Calculations on C<sub>2</sub>H<sub>4</sub> adsorbate on monoclinic HfO<sub>2</sub>(001) bearing 7.6 bridging F per nm² from fluorination (molecularly adsorbed at 0.95 per nm²) with RPBE-D3//r2SCAN+rVV10 (remark: not checked against measurements; one of several forms of this termination; the surface is metastable, as it has a lower form) yield an adsorption energy (negative if bound) of -0.49 eV. Calculations on one Ga atom on free-standing graphene with a single C vacancy whose 3 rim atoms are replaced by N (at the transition state for passing through) with r2SCAN+rVV10 yield a distance from the sheet's mid-plane of 0.01 Å, a Bader charge of Ga of 1.71 e, a Hirshfeld moment of Ga of 0.01 μB, a net spin moment of 0.99 μB, a shortest Ga-N distance of 1.70 Å and a deformation energy of the sheet of 1.93 eV. With r2SCAN, we obtain for a pair made of a Hf substitutional on In and the O vacancy in indium gallium zinc oxide (P2/m, No. 10) (cation-ordered, In site with 6 O neighbours (mean 2.19 Å) and O site with 3 In + 1 Zn neighbours (mean 2.12 Å), moment 1 μB in charge state +2 and 0 μB in charge state +1, metastable configuration at charge +2) (remark: one charge is never the lowest (negative U); the pair isn't bound at some charges; one vibration describes it poorly; from an extrapolated curve; such values missed their lab check) a Huang Rhys factor (charge +1, from the geometry of charge +2) of 39. Calculations on a pair made of Au at a substitutional site and a H interstitial defect in c-elemental silicon (charge +1, C1 symmetry, local vibrational mode: the highest of 2, mainly a stretch of Au-H) with r2SCAN (remark: a nearby empty level may soften the modes too much) yield an isotope shift of the harmonic wavenumber (D in place of the defect's H) of -439.3 cm-1 and a harmonic H/D wavenumber ratio (D in place of the defect's H) of 1.409. Calculations on a nitrogen–silicon divacancy in β-trisilicon tetranitride (P6<sub>3</sub>/m, No. 176) (charge +1, spin 1, on the N site with 3 Si at a mean 1.73 Å, about C1 symmetry, nucleus: N with 2 Si at 1.64 Å, 3.09 Å from the atom with the most spin) with PBEsol on HSE06 geometries yield an isotropic ¹⁴N hyperfine coupling a of 15.3 MHz, an axial ¹⁴N hyperfine coupling b (A∥ = a + 2b) of 3.32 MHz, a quadrupole coupling eQVzz/h of ¹⁴N of -0.96 MHz and a net spin on the atom (in its Voronoi cell) of 0.223 electrons. Calculations on [Cu(H<sub>2</sub>O)<sub>6</sub>]³⁺ dissolved in water (spin-1 octahedral complex) with ωB97M-V/SMD//B3LYP-D4 with 12 explicit outer waters (remark: a species often fell apart among outer waters) yield a total intrinsic atomic orbital charge on the outer waters of 1.10 e. Calculations on the reaction MoOCl4 → MoCl4* + O* at a full inhibitor layer of butanal (bound by butanal → C4H7O* + ½ H2; 5.9 per nm²) on clean Mo(110) (1.54 nm² slab cell, gas phase at 10 Pa) with transition-state theory on r2SCAN+rVV10 (remark: not checked against measurements; an unconfirmed saddle; each molecule is taken to wait as the bound ion; its electronic state is in doubt; the adsorbed precursor is ionized, so this holds only at about one per cell; with estimated vibrations) yield a Arrhenius activation energy of the reaction from the adsorbed state (400 °C) of 1.95 eV, a log10 of the prefactor of the reaction from the adsorbed state in s⁻¹ (400 °C) of 12.2, a log10 of the rate constant of the reaction from the adsorbed state in s⁻¹ (400 °C) of -2.3 and a log10 of the forward rate per site in s⁻¹, ignoring the reverse reaction (400 °C) of -2.3. With HSE06 on r2SCAN geometries (VASP), we obtain for Sc_In at the (111) intrinsic stacking fault in indium monoantimonide (F-43m, No. 216) (defect charge 0, its bulk site taken as zero) (remark: not checked against measurements) a site energy (0.5 Å from the fault's middle towards the cation face, in hexagonal stacking) of -0.062 eV and a site energy (3.3 Å from the fault's middle towards the anion face, in hexagonal stacking) of -0.045 eV. Calculations on an isolated system of one neutral boron atom and one neutral barium atom (lowest-lying state found, unrestricted orbitals) with scalar-relativistic r2SCAN yield a net number of unpaired spins (0.45 Å apart) of 1, a net number of unpaired spins (0.5 Å apart) of 1, a net number of unpaired spins (0.6 Å apart) of 1, a net number of unpaired spins (0.7 Å apart) of 1, a net number of unpaired spins (0.8 Å apart) of 1 and a net number of unpaired spins (0.9 Å apart) of 1. Calculations on the reaction RhCl(PF3)2* → RhCl(PF3)* + PF3* on Rh(111) precovered with 3.8 NH per nm² (1.57 nm² cell) with rev-vdW-DF2 (remark: this method missed its lab check on clean surfaces' barriers) yield an energy of the transition state relative to the gas-phase reactant of -3.05 eV and an energy of the transition state less that on the clean surface, both relative to the gas of 0.15 eV. Calculations on the reaction In(CH3)3(g) + H* → In(CH3)2* + CH4(g) (exchange with a surface group; the molecule's C atom bonds to the surface group's H atom, and the rest of the molecule stays on the surface) at a surface P atom on H-covered, 2×2-reconstructed In<sub>0.5</sub>Ga<sub>0.5</sub>P(001) surface (one H adsorbed on each dimer, 1.28 nm² slab cell) with HSE06-D3(BJ)//r2SCAN+rVV10 (remark: not checked against measurements; one random arrangement of the alloy) yield an adsorption energy before reaction (negative if bound) of -1.22 eV, a reaction energy (from the separated reactants to the separated products) of -1.46 eV, a reaction energy (from the separated reactants to the adsorbed products, before desorption) of -1.70 eV and a desorption energy of the gaseous product of 0.24 eV. With PBE0-D3(BJ)//ωB97X-D3(BJ), we obtain for the gas-phase dissociative electron attachment e⁻ + Ga(tBu) → Ga⁻ + tBu (remark: not checked against measurements; an atom's spin-orbit lowering may be too small) a thermochemical threshold energy at 0 K of 1.70 eV.